DFT results

LAK on r2SCAN geometries predicts that an In atom (bonded to 5 O; 3.53 Å from the defect) at an O vacancy holding one H (charge +1; as H on metal; the missing O was bonded to 1 In and 3 Zn; nearest metals Zn at 1.9 Å, Zn at 2.0 Å, In at 2.3 Å, Zn at 2.6 Å and Zn at 3.4 Å) in amorphous In-Zn-O with In:Zn = 1:2 (remark: such values missed their lab check, which had only other elements; a learned potential made the glass) has a ¹¹⁵In C_Q of -103 MHz.